We ran LAK on r2SCAN geometries on a Ga atom (neighbours O at 1.80, 1.81 and 1.86 Å; nearest metal Ga at 2.62 Å; 1.92 Å from the defect) with the most spin in its sphere at an O vacancy holding one H (charge 0; as H on metal; the missing O was bonded to 2 Ga and 1 Zn; nearest metals Ga at 1.6 Å, Ga at 1.9 Å, Zn at 2.3 Å, Ga at 3.0 Å and Ga at 3.3 Å) in amorphous Ga-Zn oxide (Ga:Zn = 5:1) (remark: a learned potential made the glass; this form is never the stable one in HSE06) and found that its s-orbital spin population in the atom's PAW sphere is 0.078 electrons, its α minus β p-electron population in the atom's PAW sphere is 0.107 electrons and its l = 2 spin population in the atom's PAW augmentation sphere is 0.012 electrons.
When a Zn atom (bonded to 4 O; 3.43 Å from the defect) at an O vacancy with one H 3.4 Å away (charge -1; as H on metal; the missing O was bonded to 3 In and 1 Zn; the metals nearest to the vacant site are In at 1.7 Å, Zn at 2.0 Å, Zn at 2.2 Å, Zn at 2.7 Å and Zn at 3.0 Å) in amorphous In-Zn oxide (In:Zn = 1:3) is calculated with HSE06 on r2SCAN geometries (remark: such values missed their lab check; a learned potential made the glass; it may ionize in a larger cell; metals trap two of the electrons, and in HSE06 such forms are almost never as stable as charge +1), the electric quadrupole interaction constant C_Q(⁶⁷Zn) is -8.8 MHz.
We ran PBEsol ΔSCF on r2SCAN+rVV10 geometries on a C atom (in C5H7O2; bonded to 3 H and C; 1.5 Å above the adsorbate-free surface's top heavy atom) of reacted acetylacetone (enol) (split into C5H7O2 (on Ga) and H (on O)) on hydroxylated β-Ga2O3(010), with 5.8 terminal OH and 5.8 bridging OH per nm² (coverage 0.73 per nm²) (remark: its lab check passed, but had no case like this; other products may be lower) and found that its BE(C 1s) relative to E_vac of the surface prior to adsorption (single-line experimental calibration) is 289.84 eV.
When Ca_W point defect in suspended monolayer 2H-WSe2 is calculated with HSE (remark: such sites, shapes and spins missed their lab check), the total spin moment, charge state +1 is 1 μB, the distance from Ca to the nearest Se atom, charge state q = +1 is 2.73 angstrom, the atomic charge of Ca by Bader partitioning, total charge +1 is 1.34 e, the distance from Ca to the nearest Se atom, charge state q = 0 is 2.73 angstrom, the atomic charge of Ca by Bader partitioning, total charge 0 is 1.34 e and the distance from Ca to the nearest Se atom, charge state q = -1 is 2.73 angstrom.
When dissolved Nb in TiN in Fm-3m (rich limits set by the pure elements or spontaneous vacancies, ignoring other compounds) is calculated with PBEsol on r2SCAN geometries (remark: not checked against measurements; this route is in doubt), the equilibrium activation energy for diffusion by the interstitial mechanism, relative to its most stable site (Ti-rich limit) is 11.74 eV and the equilibrium activation energy for diffusion by the interstitial mechanism, relative to its most stable site (N-rich limit) is 14.28 eV.
We ran HSE on a-La2O3/a-SiO2 interface with a nearby oxygen vacancy (depth 1.5 Å in a-La2O3 from interface 2, site with 4 La bonds, Fermi level at the a-La2O3 valence-band maximum, referenced to O2 molecules) (remark: one site in one model; a nearby site is lower; a lower state of another sort isn't counted; not converged with the cell's size; not checked against measurements) and found that its ΔHf (q = +1) is 2.49 eV.
When 6-atom Mg cluster supported on α-cristobalite SiO2(101) with a single-silanol density of 4.9 nm⁻² (most favorable stacked or standing-up configuration) is calculated with r2SCAN+rVV10 (remark: may include a change of the surface itself), the d_min(Mg-Mg) in the cluster is 2.91 angstrom, the shortest interatomic distance to O in the surface is 2.15 angstrom, the overall charge state of the cluster from Bader charge analysis is 0.64 e, the Σm_Hirshfeld over the cluster atoms (spin only) is 0.0 μB and the E_adh (vs. isolated cluster at its as-adsorbed geometry, positive if bound) is 1.62 eV.
When a surface Si atom (bonded to 3 Co and 2 Si, and to In of the adsorbate; level with the adsorbate-free surface's top heavy atom; one of 2 alike) beside reacted InMe3 (split into CH3In (on Co and Si), CH3 (on Co and Si) and CH3 (on Si)) on clean Si-Co-Si trilayer-terminated CoSi2(111) (surface coverage 0.91 nm⁻²) is calculated with RPBE ΔSCF on r2SCAN+rVV10 geometries (remark: its lab check passed, but had no case like this; other products may be lower), the Si 2p3/2 core-level binding energy relative to EF (calibrated against one experimental peak) is 98.92 eV and the Si 2p3/2 binding energy shift relative to the substrate peak is -0.58 eV.
When Sb on Al's site in IrAl in Pm-3m is calculated with r²SCAN (remark: not checked against measurements; the ideal crystal is unstable in this method; may not be converged with the cell's size), the dissolution energy of Sb with elemental bulk Sb and Al as reference states is 4.97 eV.
We ran ωB97X-D3(BJ) on gaseous RhH(C2H4)(GeH3)Cp and found that its molecular dipole moment is 2.63 D.
We ran PBEsol ΔSCF on r2SCAN+rVV10 geometries on a C atom (bonded to H, O and C, and to O of the surface) of intact adsorbed MeCHO on OH-terminated m-ZrO2(-111) (4.5 bridging OH nm⁻²) (surface coverage 0.75 nm⁻²) (remark: not checked against measurements; a bond of the surface opens) and found that its core-level C 1s binding-energy shift (relative to C bonded to H, O and C in gaseous MeCHO) is -1.58 eV.
When an O vacancy near the interface of HfO2/SiO2 on Si(001) (model 2) (4.6 Å into the amorphous HfO2 from interface 3, the second interface of SiO2 with HfO2, at a site bonded to 3 Hf, Fermi level at the VBM of Si, against O2 molecules) is calculated with r²SCAN (remark: one site in one model; a lower structure may be missing; not checked against measurements), the ΔHf (q = +2) is 4.69 eV.